Calculated properties

r2SCAN + Boltzmann transport with a constant mean free path run on Ni8Bi8SI in P4, r2SCAN structure (remark: this method missed its lab check; a component's sign depends on the scattering that is assumed; so anisotropic that a polycrystal's value can lie far from the mean) finished: 295 K ordinary Hall coeff. (low field, B along a, − for electrons, + for holes) = 0.582 ×10⁻¹⁰ m³/C, low-field ordinary Hall coefficient RH at 295 K for B ∥ c = -14.0 ×10⁻¹⁰ m³/C, orientationally averaged weak-field ordinary Hall coefficient at 295 K = -4.29 ×10⁻¹⁰ m³/C
r2SCAN + Boltzmann transport with a constant mean free path run on C36 TiCr₂ in P6₃/mmc, no. 194, r2SCAN-relaxed structure (remark: this method missed its lab check; the mean Hall coefficient's sign depends on the scattering that is assumed; the bands' parts of the mean Hall coefficient nearly cancel, so unequal scattering could change even its sign) finished: 295 K ordinary Hall coeff. (low field, B along a, − for electrons, + for holes) = -2.65 ×10⁻¹⁰ m³/C, low-field ordinary Hall coefficient RH at 295 K for B ∥ c = 3.96 ×10⁻¹⁰ m³/C, orientationally averaged weak-field ordinary Hall coefficient at 295 K = -0.447 ×10⁻¹⁰ m³/C
r2SCAN + SOC + Boltzmann transport with a constant relaxation time run on NbNiAs in Pnma, no. 62, r²SCAN meta-GGA geometry, axes labelled c, a, b from longest to shortest (remark: the same calculation in r2SCAN missed its lab check on Hall coefficients for a constant mean free path) finished: 295 K ordinary Hall coeff. (low field, B along a, − for electrons, + for holes) = 14.7 ×10⁻¹⁰ m³/C, ordinary Hall effect (OHE) coefficient in a weak b-axis magnetic field at 295 K (negative for electrons) = 28.9 ×10⁻¹⁰ m³/C, low-field ordinary Hall coefficient RH at 295 K for B ∥ c = -26.5 ×10⁻¹⁰ m³/C, orientationally averaged weak-field ordinary Hall coefficient at 295 K = 5.69 ×10⁻¹⁰ m³/C
r2SCAN + Boltzmann transport with a constant relaxation time run on Ni₅Ga₃Sn₂ in Cmcm, no. 63, r2SCAN-optimized geometry with lattice parameters a < c < b (remark: this method missed its lab check on Hall coefficients for a constant mean free path; so anisotropic that a polycrystal's value can lie far from the mean) finished: 295 K ordinary Hall coeff. (low field, B along a, − for electrons, + for holes) = 2.64 ×10⁻¹⁰ m³/C, ordinary Hall effect (OHE) coefficient in a weak b-axis magnetic field at 295 K (negative for electrons) = 0.759 ×10⁻¹⁰ m³/C, low-field ordinary Hall coefficient RH at 295 K for B ∥ c = 1.27 ×10⁻¹⁰ m³/C, orientationally averaged weak-field ordinary Hall coefficient at 295 K = 1.56 ×10⁻¹⁰ m³/C
r2SCAN + Boltzmann transport with a constant mean free path run on bcc Sr, r2SCAN-relaxed structure (remark: this method missed its lab check; the bands' parts of the mean Hall coefficient nearly cancel, so unequal scattering could change even its sign) finished: weak-field ordinary Hall coefficient at 295 K = 1.04 ×10⁻¹⁰ m³/C
r2SCAN + SOC + Boltzmann transport with a constant mean free path run on ThCr2Si2-type SrCo₂Si₂, r2SCAN-relaxed structure (remark: the same calculation in r2SCAN missed its lab check; the mean Hall coefficient's sign depends on the scattering that is assumed) finished: 295 K ordinary Hall coeff. (low field, B along a, − for electrons, + for holes) = 3.18 ×10⁻¹⁰ m³/C, low-field ordinary Hall coefficient RH at 295 K for B ∥ c = -7.99 ×10⁻¹⁰ m³/C, orientationally averaged weak-field ordinary Hall coefficient at 295 K = -0.543 ×10⁻¹⁰ m³/C
PBEsol + Boltzmann transport with a constant relaxation time run on alpha-RhBi₂, r²SCAN meta-GGA geometry, axes labelled c, a, b from longest to shortest (remark: the same calculation in r2SCAN missed its lab check on Hall coefficients for a constant mean free path; so anisotropic that a polycrystal's value can lie far from the mean) finished: orientationally averaged weak-field ordinary Hall coefficient at 295 K = 0.347 ×10⁻¹⁰ m³/C
r2SCAN + Boltzmann transport with a constant relaxation time run on D1a MoNi₄, r2SCAN-relaxed structure (remark: this method missed its lab check on Hall coefficients for a constant mean free path) finished: 295 K ordinary Hall coeff. (low field, B along a, − for electrons, + for holes) = 3.28 ×10⁻¹⁰ m³/C, low-field ordinary Hall coefficient RH at 295 K for B ∥ c = 0.860 ×10⁻¹⁰ m³/C, orientationally averaged weak-field ordinary Hall coefficient at 295 K = 2.48 ×10⁻¹⁰ m³/C
LAK + Boltzmann transport with a constant relaxation time run on Hf5Ir3 in P63/mcm, r2SCAN structure (remark: the same calculation in r2SCAN missed its lab check on Hall coefficients for a constant mean free path; so anisotropic that a polycrystal's value can lie far from the mean) finished: 295 K ordinary Hall coeff. (low field, B along a, − for electrons, + for holes) = -3.34 ×10⁻¹⁰ m³/C, low-field ordinary Hall coefficient RH at 295 K for B ∥ c = -24.7 ×10⁻¹⁰ m³/C, orientationally averaged weak-field ordinary Hall coefficient at 295 K = -10.5 ×10⁻¹⁰ m³/C
LAK + Boltzmann transport with a constant relaxation time run on Ni2TaGa in Fm-3m, r2SCAN structure (remark: the same calculation in r2SCAN missed its lab check on Hall coefficients for a constant mean free path; the lattice has imaginary phonons at 295 K in one or more functionals) finished: weak-field ordinary Hall coefficient at 295 K = 1.72 ×10⁻¹⁰ m³/C
r2SCAN + Boltzmann transport with a constant relaxation time run on Heusler LuNi₂Sn, r2SCAN-relaxed structure (remark: this method missed its lab check on Hall coefficients for a constant mean free path) finished: weak-field ordinary Hall coefficient at 295 K = 3.83 ×10⁻¹⁰ m³/C
HSE06 + Boltzmann transport with a constant relaxation time run on SrCu₂As₂ in I4/mmm, no. 139, r2SCAN-relaxed structure (remark: the same calculation in r2SCAN missed its lab check on Hall coefficients for a constant mean free path) finished: 295 K ordinary Hall coeff. (low field, B along a, − for electrons, + for holes) = 11.7 ×10⁻¹⁰ m³/C, low-field ordinary Hall coefficient RH at 295 K for B ∥ c = 1.16 ×10⁻¹⁰ m³/C, orientationally averaged weak-field ordinary Hall coefficient at 295 K = 8.20 ×10⁻¹⁰ m³/C
r2SCAN + SOC + Boltzmann transport with a constant relaxation time run on AuCu3-type ScIn₃, r2SCAN-relaxed structure (remark: the same calculation in r2SCAN missed its lab check on Hall coefficients for a constant mean free path) finished: weak-field ordinary Hall coefficient at 295 K = -4.08 ×10⁻¹⁰ m³/C
LAK + Boltzmann transport with a constant relaxation time run on Li₄Ba₃Sn₈ in C2/m, no. 12, structure optimized with r2SCAN, axes chosen so that a > c > b (remark: the same calculation in r2SCAN missed its lab check on Hall coefficients for a constant mean free path; a component's sign depends on the scattering that is assumed; so anisotropic that a polycrystal's value can lie far from the mean) finished: orientationally averaged weak-field ordinary Hall coefficient at 295 K = -12.0 ×10⁻¹⁰ m³/C
r2SCAN + Boltzmann transport with a constant mean free path run on SrRu₂Ge₂ in I4/mmm, no. 139, r2SCAN-relaxed structure (remark: this method missed its lab check; the mean Hall coefficient's sign depends on the scattering that is assumed) finished: 295 K ordinary Hall coeff. (low field, B along a, − for electrons, + for holes) = -9.21 ×10⁻¹⁰ m³/C, low-field ordinary Hall coefficient RH at 295 K for B ∥ c = 6.91 ×10⁻¹⁰ m³/C, orientationally averaged weak-field ordinary Hall coefficient at 295 K = -3.84 ×10⁻¹⁰ m³/C
HSE06 + Boltzmann transport with a constant mean free path run on safflorite (CoAs₂) in Pnnm, no. 58, r²SCAN geometry, c < a < b setting (remark: the same calculation in r2SCAN missed its lab check; a component's sign depends on the scattering that is assumed; so anisotropic that a polycrystal's value can lie far from the mean) finished: 295 K ordinary Hall coeff. (low field, B along a, − for electrons, + for holes) = 0.215 ×10⁻¹⁰ m³/C, ordinary Hall effect (OHE) coefficient in a weak b-axis magnetic field at 295 K (negative for electrons) = 0.090 ×10⁻¹⁰ m³/C, low-field ordinary Hall coefficient RH at 295 K for B ∥ c = -2.40 ×10⁻¹⁰ m³/C, orientationally averaged weak-field ordinary Hall coefficient at 295 K = -0.697 ×10⁻¹⁰ m³/C
PBEsol + Boltzmann transport with a constant relaxation time run on RhHg₂ in P4/mmm, no. 123, r2SCAN-relaxed structure (remark: the same calculation in r2SCAN missed its lab check on Hall coefficients for a constant mean free path; a component's sign depends on the scattering that is assumed) finished: 295 K ordinary Hall coeff. (low field, B along a, − for electrons, + for holes) = -1.66 ×10⁻¹⁰ m³/C, low-field ordinary Hall coefficient RH at 295 K for B ∥ c = -0.435 ×10⁻¹⁰ m³/C, orientationally averaged weak-field ordinary Hall coefficient at 295 K = -1.25 ×10⁻¹⁰ m³/C
HSE06 + Boltzmann transport with a constant mean free path run on LaPdGa₆ in P4/mmm, no. 123, r2SCAN-relaxed structure (remark: the same calculation in r2SCAN missed its lab check; so anisotropic that a polycrystal's value can lie far from the mean) finished: 295 K ordinary Hall coeff. (low field, B along a, − for electrons, + for holes) = 8.06 ×10⁻¹⁰ m³/C, low-field ordinary Hall coefficient RH at 295 K for B ∥ c = 4.87 ×10⁻¹⁰ m³/C, orientationally averaged weak-field ordinary Hall coefficient at 295 K = 7.00 ×10⁻¹⁰ m³/C
r2SCAN + SOC + Boltzmann transport with a constant relaxation time run on Ag₅Pb₂O₆ in P-31m, no. 162, r2SCAN-relaxed structure (remark: the same calculation in r2SCAN missed its lab check on Hall coefficients for a constant mean free path) finished: 295 K ordinary Hall coeff. (low field, B along a, − for electrons, + for holes) = -6.57 ×10⁻¹⁰ m³/C, low-field ordinary Hall coefficient RH at 295 K for B ∥ c = -12.8 ×10⁻¹⁰ m³/C, orientationally averaged weak-field ordinary Hall coefficient at 295 K = -8.64 ×10⁻¹⁰ m³/C
r2SCAN + SOC + Boltzmann transport with a constant relaxation time run on YPdSn in Pnma, no. 62, r²SCAN meta-GGA geometry, axes labelled c, a, b from longest to shortest (remark: the same calculation in r2SCAN missed its lab check on Hall coefficients for a constant mean free path; a component's sign depends on the scattering that is assumed) finished: 295 K ordinary Hall coeff. (low field, B along a, − for electrons, + for holes) = 8.71 ×10⁻¹⁰ m³/C, ordinary Hall effect (OHE) coefficient in a weak b-axis magnetic field at 295 K (negative for electrons) = 0.751 ×10⁻¹⁰ m³/C, low-field ordinary Hall coefficient RH at 295 K for B ∥ c = 3.47 ×10⁻¹⁰ m³/C, orientationally averaged weak-field ordinary Hall coefficient at 295 K = 4.31 ×10⁻¹⁰ m³/C
HSE06 + Boltzmann transport with a constant mean free path run on Al2Ti in Cmmm, r2SCAN structure, axes a < c < b (remark: the same calculation in r2SCAN missed its lab check) finished: 295 K ordinary Hall coeff. (low field, B along a, − for electrons, + for holes) = 1.72 ×10⁻¹⁰ m³/C, ordinary Hall effect (OHE) coefficient in a weak b-axis magnetic field at 295 K (negative for electrons) = 4.87 ×10⁻¹⁰ m³/C, low-field ordinary Hall coefficient RH at 295 K for B ∥ c = 2.53 ×10⁻¹⁰ m³/C, orientationally averaged weak-field ordinary Hall coefficient at 295 K = 3.04 ×10⁻¹⁰ m³/C
r2SCAN + SOC + Boltzmann transport with a constant mean free path run on ZrTi₂O in Cmmm, no. 65, r²SCAN geometry, c < a < b setting (remark: the same calculation in r2SCAN missed its lab check; the mean Hall coefficient's sign depends on the scattering that is assumed) finished: 295 K ordinary Hall coeff. (low field, B along a, − for electrons, + for holes) = 0.951 ×10⁻¹⁰ m³/C, ordinary Hall effect (OHE) coefficient in a weak b-axis magnetic field at 295 K (negative for electrons) = 1.01 ×10⁻¹⁰ m³/C, low-field ordinary Hall coefficient RH at 295 K for B ∥ c = -2.35 ×10⁻¹⁰ m³/C, orientationally averaged weak-field ordinary Hall coefficient at 295 K = -0.129 ×10⁻¹⁰ m³/C
LAK + Boltzmann transport with a constant relaxation time run on Y4RuCd in F-43m, r2SCAN structure (remark: the same calculation in r2SCAN missed its lab check on Hall coefficients for a constant mean free path) finished: weak-field ordinary Hall coefficient at 295 K = 12.4 ×10⁻¹⁰ m³/C
r2SCAN + Boltzmann transport with electron-phonon scattering run on ZrGa in I41/amd (remark: this method missed its lab check on Hall coefficients for a constant mean free path; so anisotropic that a polycrystal's value can lie far from the mean) finished: 295 K ordinary Hall coeff. (low field, B along a, − for electrons, + for holes) = 0.666 ×10⁻¹⁰ m³/C, low-field ordinary Hall coefficient RH at 295 K for B ∥ c = 1.76 ×10⁻¹⁰ m³/C, orientationally averaged weak-field ordinary Hall coefficient at 295 K = 1.03 ×10⁻¹⁰ m³/C, μ_Hall (295 K, e-ph scattering only, from direction-averaged quantities) = 3.2 cm²/(V s)